| Formula | Case | Method | Remark | Activation barrier from the adsorbed reactant [eV] |
|---|---|---|---|---|
| the reaction Rh(CH2CHCH2)(CO)2* → Rh(CH2CHCH)(CO)2* + H* on Si-terminated MnP-type RhSi(011) (axes b < a < c) precovered with 7.6 I per nm² | 1.58 nm² cell | optB88-vdW//rev-vdW-DF2 | the same calculation in rev-vdW-DF2 missed its lab check on clean surfaces' barriers; an adsorbed state may be short-lived; the layer rearranges into a higher form than its reference, and a lower one may exist; only an estimate, as no saddle converged | 3.14 |
| reaction Ni(tmeda)Cl2* → NiCl2* + tmeda* on Ni/Si-terminated NiSi(111) precovered with 2.6 Si per nm² | 1.54 nm² cell, tmeda: tetramethylethylenediamine | rev-vdW-DF2 | this method missed its lab check on clean surfaces' barriers; an adsorbed state may be short-lived; the saddle has no imaginary mode on a rigid slab; the surface itself rearranges; DFT didn't follow the whole path; further bonds break past the saddle | 0.64 |
| reaction HfCp2(NH)Cl* → HfCp2(NH)* + Cl* on Hf/N-terminated HfN(100) | - | optB88-vdW//rev-vdW-DF2 | the same calculation in rev-vdW-DF2 missed its lab check | 0.12 |
| the reaction Ni(CO)4* → Ni(CO)3* + CO* on Ni-terminated δ-Ni2Si(100) (axes b < a < c) precovered with 4.8 I per nm² | 1.05 nm² cell | r²SCAN+rVV10//rev-vdW-DF2 | the same calculation in rev-vdW-DF2 missed its lab check on clean surfaces' barriers; the layer rearranges into a higher form than its reference, and a lower one may exist; it may split as it lands; the saddle has no imaginary mode on a rigid slab | 0.05 |
| CH₃NC(CH₂)N* → CH₂CN* + CH₃N* on Al-terminated NiAl(100) | - | rev-vdW-DF2 | this method missed its lab check | 1.21 |
| CCH₂CHCCCHCHC* dissociation to CCHCHCCCHCHC* + H* at the (100) surface of iridium | - | rev-vdW-DF2 | this method missed its lab check | 0.79 |
| elementary step CCHCHCHC* → CHCHC* + CHC* over Al/Cu-terminated CuAl₂(101) (θ phase) | - | rev-vdW-DF2 | this method missed its lab check; the barrier may be too low, as DFT didn't follow the whole path | 1.31 |
| AlClI* dissociating to AlCl* + I* on Al/Cu-terminated η2-CuAl(001) (b < c < a) | - | r²SCAN+rVV10//rev-vdW-DF2 | the same calculation in rev-vdW-DF2 missed its lab check | 0.42 |
| the reaction HI* → H* + I* on Ru(0001) precovered with 0.6 cymene per nm² | 1.59 nm² cell, cymene: p-cymene | r²SCAN+rVV10//rev-vdW-DF2 | the same calculation in rev-vdW-DF2 missed its lab check on clean surfaces' barriers; an adsorbed state may be short-lived; the path may rise further; only an estimate, as no saddle converged | 0.29 |
| reaction Ti(N(CH3)2)3(Cp)* → Ti(cyclo[CCHCHCHCH])(N(CH3)2)3* + H* on Si/Ti-terminated C54-TiSi2(131) (axes a < b < c) | - | r²SCAN+rVV10//rev-vdW-DF2 | the same calculation in rev-vdW-DF2 missed its lab check; an adsorbate's ring lies on the surface, and has nearly left its metal; the barrier may be too low, as DFT didn't follow the whole path | 0.09 |
| elementary step cyclo[CH(O)CHCHCH₂CHCH]* → cyclo[CH(O)CHCHCHCHCH]* + H* on the Rh(100) surface | - | RPBE//rev-vdW-DF2 | - | 0.64 |
| elementary step SiH(CH₃)₃* → SiH(CH₃)₂* + CH₃* on Mo(110) at an Br precoverage of 5.3 nm⁻² | slab cell with a surface area of 1.12 nm² | r²SCAN+rVV10//rev-vdW-DF2 | the same calculation in rev-vdW-DF2 missed its lab check on clean surfaces' barriers; the layer rearranges into a higher form than its reference, and a lower one may exist; only an estimate, as no saddle converged | 0.58 |